## amorphous InGaO_x (In/Ga = 3/1), O atom (bonded to 4 In; 3.31 Å from the defect) at an O vacancy (charge +2; the missing O was bonded to 2 In and 1 Ga; nearest metals Ga at 2.3 Å, In at 2.5 Å, In at 2.5 Å, Ga at 2.6 Å and In at 2.9 Å)
DFT-r2SCAN results
remark: not checked against measurements; a learned potential made the glass; without the cell's charged background, about 0.2 eV higher per unit of positive charge; with the core hole its sign may differ
O 1s XPS binding energy shift (initial-state approximation) referenced to the mean of all O sites in the defect-free film: 1.14 eV
initial-state O 1s core-level binding energy shift relative to the same atom in the defect-free structure: 0.47 eV

## reaction Ir(CH2CHCHCH2)(Cp)* → Ir(CH2CHCHCH)(Cp)* + H* on Ir(100)
RPBE//rev-vdW-DF2 results
remark: the reactant is unbound in this method, so this means little
forward barrier E_a,fwd, referenced to the adsorbed reactant: 0.81 eV

## clean h-La2O3(0001) surface, surface O atom (bonded to H and 3 La; donating an H bond to O; 0.4 Å above the adsorbate-free surface's top heavy atom) beside reacted HCOOH (split into CHO2 (on La) and H (on O)), coverage 0.83 per nm²
r2SCAN ΔSCF on r2SCAN+rVV10 geometries results
remark: its lab check passed, but had no case like this; the substrate's O line converged slowly; other products may be lower
ΔBE_initial(O 1s) vs. substrate peak: 1.26 eV

## O3 on unpassivated Ge(111) (2×2) with adatoms and rest atoms, coverage 0.60 per nm², reacted: split into O2 (on Ge) and O (on Ge), 1 O-O bond opened
RPBE-D3//r2SCAN+rVV10 results
remark: the same calculation in r2SCAN+rVV10 missed its lab check; other products may be lower
reaction energy for chemisorption from the gas, with reaction at the surface (negative = exothermic): -5.50 eV

## wurtzite GaN (P6_3mc), Fe substituting for Ga adjacent to Mg substituting for Ga, charge 0, spin 2, about Cs symmetry, nucleus: Mg with 4 N at 2.02 to 2.14 Å, part of the defect, 3.15 Å from the atom with the most spin
PBEsol on HSE06 geometries results
C_Q(²⁵Mg): 8.17 MHz
integrated spin magnetization in the atom's Voronoi volume: 0.004 electrons

## SiH2I2* decomposition to SiHI2* + H* over Co/Si-terminated CoSi(100) with 13.7 atoms/nm² of predeposited silicon, 1.17 nm² cell
RPBE//rev-vdW-DF2 results
reverse reaction barrier with respect to separately adsorbed products: 1.73 eV
E_TS relative to the gas-phase reactant: 0.71 eV

## zinc-blende BN, S substituting for N adjacent to a B vacancy, charge -1, spin 1/2, about C3v symmetry, nucleus: B with 3 N at 1.54 to 1.57 Å and 1 S at 1.84 Å, 1.84 Å from the atom with the most spin, mean of 3 alike
PBEsol on HSE06 geometries results
¹¹B Fermi contact term A_iso: 0.85 MHz
¹¹B anisotropic hyperfine constant b (A∥ = a + 2b): 1.51 MHz
nuclear quadrupole coupling constant of ¹¹B: -0.28 MHz
integrated spin magnetization in the atom's Voronoi volume: 0.018 electrons

## sapphire (Al2O3), Si substituting for Al adjacent to Y substituting for Al, charge 0, spin 1/2, about C3 symmetry, nucleus: Al with 6 O at 1.83 to 2.01 Å, 3.39 Å from the atom with the most spin, mean of 3 alike
PBEsol on HSE06 geometries results
remark: this charge is never the stable one; the isotropic part lacks core polarization
a_iso(²⁷Al): 9.79 MHz
²⁷Al anisotropic hyperfine constant b (A∥ = a + 2b): 0.64 MHz

## clean Pd(100) surface after uptake of 3.3 Cl atoms/nm², reaction HCl(g) → Cl(surface) + 1/2 H2(g), 1.21 nm² cell
r2SCAN+rVV10 results
remark: this method missed its lab check; its electronic state is in doubt; r2SCAN+rVV10's magnetism here may be an artefact
mean energy of reaction for building up this coverage from zero: -1.44 eV

## bilayer of BiTeCl (Cl-Bi-Te from the bottom) on BiTeCl (Te-Bi-Cl from the bottom) in AbC CaB stacking, sites lettered from the bottom, anions in capitals
DFT (LDA) results
remark: not checked against measurements
relative energy with respect to AbC AbC stacking: 64.64 meV per unit cell
interlayer spacing d (between the facing atomic planes): 3.459 Å

## amorphous In-Ga-Zn oxide (In:Ga:Zn = 5:1:6), Zn atom (neighbours O at 1.91, 1.93, 1.95 and 2.05 Å; nearest metal Ga at 3.00 Å; 3.68 Å from the defect) at interstitial H (charge +1; as a hydroxyl; nearest metals Zn at 2.4 Å, Ga at 2.5 Å, In at 2.7 Å, In at 2.7 Å and In at 3.0 Å)
r2SCAN ΔSCF results
remark: not checked against measurements; a learned potential made the glass; includes a lasting rearrangement of the glass; without the cell's charged background, about 0.2 eV higher per unit of positive charge
Zn 2p XPS binding energy shift vs. the mean over Zn atoms in the defect-free film: -0.27 eV

## amorphous InGaO_x (In/Ga = 1/5), Ga atom (bonded to 4 O; to 5 O without the defect; 3.16 Å from the defect) at interstitial H (charge +1; as a hydroxyl; nearest metals Ga at 2.3 Å, Ga at 2.5 Å, Ga at 2.5 Å, Ga at 2.7 Å and Ga at 3.2 Å)
HSE06 on r2SCAN geometries results
remark: such values missed their lab check; a learned potential made the glass
NQCC C_Q for Ga-71: -24.7 MHz